First-principles data

DFT (r2SCAN) run on iridium (Cm, #8), spin-unpolarized finished: formation enthalpy = 0.2 eV/atom
DFT (r2SCAN) run on O9 Pb3 Ti1 Zr2 (P3m1, #156), neutral V_{O}, O-rich limit finished: E_f = 5.2 eV
DFT (r2SCAN) run on NiRu2Os7Cu6Zn2H2 (P3m1) finished: cell volume per atom = 12 Å³/atom
DFT (PBEsol) run on B3 Ni1 V1 (170) surface (Cmcm, #63), spin-unpolarized finished: vacuum work function = 5.0 eV
HSE06 with spin-orbit coupling where it matters, at 300 K run on Ga1 Mg2 N4 P1 (Pmn2_1, #31) finished: electron density-of-states effective mass (HSE06) = 0.34 m_0
DFT (r2SCAN) run on Li2 O12 Rb1 Si4 Ta1 (C2, #5) finished: average surface energy of the equilibrium crystal shape = 0.58 J/m^2, Wulff area fraction of the main facet family = 66 %
DFT (r2SCAN) run on RhSbTe (Pnma), (100) surface finished: vacuum work function = 4.9 eV
DFT (r2SCAN) run on Ge3 Ni16 Si4 Ta6 (I4/mmm, #139) finished: formation enthalpy = -0.5 eV/atom
r2SCAN+rVV10 run on Ca2 I1 Sb1 (R-3m, #166) finished: formation enthalpy = -1.5 eV/atom
hybrid DFT (HSE06) run on B2 Be3 N2 O3 (R3m, #160) finished: computed minimum direct band gap = 8.16 eV
DFT (r2SCAN) run on Sc2CBr (P63/mmc) finished: net spin moment = 0.0 μB per atom
DFT (r2SCAN) run on La3 Li3 O12 W2 (Ia-3d, #230) finished: cell volume per atom = 13 Å³/atom
r2SCAN+rVV10 run on La16Ga8AsN23 (P2) finished: formation enthalpy = -1.3 eV/atom
DFT (PBEsol) run on Ba1 Mg1 Pd1 (001) surface (P4/nmm, #129) finished: γ_surf = 0.3 J/m^2
r2SCAN+rVV10 run on Cs2 Ga1 In1 S3 Te1 (Cm, #8) finished: incompressibility = 17 GPa
DFT (r2SCAN) run on Al2 Hf1 Os2 (I4/mmm, #139) finished: density = 13.44 g/cm3, energy above the convex hull of competing phases = -46 meV/atom, cohesive energy = 6.69 eV/atom
r2SCAN+rVV10 run on Cs2 N2 O2 Sc3 (P2_1/m, #11) finished: density = 2.85 g/cm3, cohesive energy = 5.56 eV/atom
hybrid DFT (HSE06) run on B6 Ba3 Ca2 N12 Na2 Sr3 (R-3m, #166) finished: formation enthalpy = -1.1 eV/atom
HSE06 with spin-orbit coupling run on Al1 In1 S2 Se4 Si2 (C2, #5) finished: E_g,dir − E_g (HSE06+SOC) = 0.60 eV, spin–orbit lowering of the HSE06 gap E_g = 0.04 eV
DFT (r2SCAN) run on scandium digermanide (Cmcm, #63) finished: cell volume per atom = 18 Å³/atom
DFT (PBEsol) run on Cu4 S3 (R-3m, #166) finished: formation enthalpy = -0.2 eV/atom
DFT (r2SCAN) run on Cd5Sn3Ge2N10 (I-4) finished: incompressibility = 143 GPa
DFT (r2SCAN) run on Al1 Ge1 Ni4 Zn2 (001) surface (Pmmm, #47), spin-unpolarized finished: γ_surf = 1.4 J/m^2
hybrid DFT (HSE06) run on HfZnAs2 (I-42d) finished: formation enthalpy = -0.4 eV/atom